{"formula": "polar orthorhombic (Pca21) HfO2 with Ti on 12.5% of the cation sites", "case": "clamped to the polar phase's (111) plane at 0% biaxial strain, in its own lowest orientation, one quasi-random Hf28Ti4O64 cell", "xc": "r2SCAN+rVV10", "volume per cation site [Å³]": 32.52, "σ∥ (mean in-plane stress, tensile positive) [GPa]": -0.2}
{"formula": "polar Pca2₁ phase of ZrO2 with 12.5 cat.% Ce", "case": "(111) film at 0% biaxial strain, one quasi-random Zr28Ce4O64 cell, uniform polarization reversal with oxygen crossing the cation planes, through Pbcm", "xc": "r2SCAN+rVV10", "volume per cation at the transition state [Å³]": 34.26, "calculated VBM–CBM gap (at the transition state) [eV]": 2.26}
{"formula": "(Ca, Hf)-codoped w-AlN with Ca on 8.33% and Hf on 8.33% of cation sites", "case": "(0001) film at +3% biaxial strain, one quasi-random Al40Ca4Hf4N48 cell, lowest unconstrained path found for polarization reversal in 48 formula units", "xc": "r2SCAN+rVV10", "volume per cation at the transition state [Å³]": 23.20, "(c/a)_TS": 1.492, "calculated VBM–CBM gap (at the transition state) [eV]": 3.02}
{"formula": "europium-doped HfO2, antipolar orthorhombic phase (Pbca), 6.25% of cation sites doped, 1.56% of oxygen sites vacant as compensation", "case": "stress-free, one quasi-random Hf30Eu2O63 cell", "xc": "r2SCAN+rVV10", "volume per cation site [Å³]": 33.45}
{"formula": "layered hexagonal (held flat) ZnO with Be on 25% of the cation sites", "case": "clamped to the wurtzite phase's (0001) plane at -3% biaxial strain, one quasi-random Zn36Be12O48 cell", "xc": "r2SCAN+rVV10", "volume per cation site [Å³]": 21.95, "c/a ratio": 1.885, "σ∥ (mean in-plane stress, tensile positive) [GPa]": -6.8}
{"formula": "terbium-doped ZrO2, antipolar orthorhombic phase (Pbca), 18.8% of cation sites doped, 4.69% of oxygen sites vacant as compensation", "case": "stress-free, one quasi-random Zr26Tb6O61 cell", "xc": "r2SCAN+rVV10", "remark": "the antipolar phase is strongly distorted; a more distorted form of the stress-free antipolar phase is lower", "volume per cation site [Å³]": 34.72}
{"formula": "polar Pca2₁ phase of Hf0.5Zr0.5O2 with 6.25 cat.% Sn", "case": "clamped to the polar phase's (111) plane at +2% biaxial strain, in its own lowest orientation, one quasi-random Hf15Zr15Sn2O64 cell", "xc": "r2SCAN+rVV10", "volume per cation site [Å³]": 34.33, "σ∥ (mean in-plane stress, tensile positive) [GPa]": 5.8}
{"formula": "aluminum-doped Hf0.75Zr0.25O2 in the polar Pca2_1 phase, Al on 6.25% of cation sites with compensating V_O on 1.56% of O sites", "case": "stress-free, one quasi-random Hf23Zr7Al2O63 cell, uniform polarization reversal through the tetragonal structure", "xc": "r2SCAN+rVV10", "remark": "the tetragonal structure is distorted", "volume per cation at the transition state [Å³]": 33.28, "calculated VBM–CBM gap (at the transition state) [eV]": 4.16}
{"formula": "wurtzite ZnO with 8.33% of the anions replaced by S", "case": "stress-free, Zn48O44S4 cell", "xc": "r2SCAN+rVV10", "volume per cation site [Å³]": 24.41, "c/a ratio": 1.615, "mean u parameter": 0.3788}
{"formula": "lanthanum-doped HfO2 in the polar Pca2_1 phase, La on 6.25% of cation sites with compensating V_O on 1.56% of O sites", "case": "(111) film at -2% biaxial strain, one quasi-random Hf30La2O63 cell, uniform polarization reversal with the polar and spacer layers swapping roles", "xc": "r2SCAN+rVV10", "volume per cation at the transition state [Å³]": 33.42, "calculated VBM–CBM gap (at the transition state) [eV]": 4.18}
{"formula": "(Ca, Ti)-codoped w-AlN with Ca on 16.7% and Ti on 16.7% of cation sites", "case": "(0001) film at -2% biaxial strain, one quasi-random Al32Ca8Ti8N48 cell, uniform polarization reversal through the layered hexagonal structure", "xc": "r2SCAN+rVV10", "volume per cation at the transition state [Å³]": 20.45, "(c/a)_TS": 1.462, "calculated VBM–CBM gap (at the transition state) [eV]": 0.95}
{"formula": "polar orthorhombic (Pca21) Hf0.5Zr0.5O2 with Se on 6.25% of the anion sites", "case": "stress-free, one quasi-random Hf16Zr16O60Se4 cell, uniform polarization reversal with oxygen crossing the cation planes, through Pbcm", "xc": "r2SCAN+rVV10", "volume per cation at the transition state [Å³]": 34.73, "calculated VBM–CBM gap (at the transition state) [eV]": 2.14}
{"formula": "polar orthorhombic (Pca21) HfO2 with S on 3.12% of the anion sites", "case": "stress-free, Hf32O62S2 cell, uniform polarization reversal through the tetragonal structure", "xc": "r2SCAN+rVV10", "remark": "the tetragonal structure is distorted", "volume per cation at the transition state [Å³]": 34.19, "calculated VBM–CBM gap (at the transition state) [eV]": 3.00}
{"formula": "layered hexagonal phase of BeO with a zinc cation fraction of 50%, constrained to stay flat", "case": "stress-free, one quasi-random Be24Zn24O48 cell", "xc": "r2SCAN+rVV10", "volume per cation site [Å³]": 19.00, "c/a ratio": 1.581}
{"formula": "polar orthorhombic (Pca21) Hf0.5Zr0.5O2 with Be on 3.12% of the cation sites and compensating vacancies on 1.56% of the O sites", "case": "clamped to the polar phase's (111) plane at +2% biaxial strain, in its own lowest orientation, one quasi-random Zr16Hf15BeO63 cell", "xc": "r2SCAN+rVV10", "volume per cation site [Å³]": 34.27, "σ∥ (mean in-plane stress, tensile positive) [GPa]": 5.9}
{"formula": "beryllium-doped ZrO2, antipolar orthorhombic phase (Pbca), 3.12% of cation sites doped, 1.56% of oxygen sites vacant as compensation", "case": "clamped to the polar phase's (111) plane at 0% biaxial strain, in its own lowest orientation, one quasi-random Zr31BeO63 cell", "xc": "r2SCAN+rVV10", "volume per cation site [Å³]": 33.87, "σ∥ (mean in-plane stress, tensile positive) [GPa]": 1.8}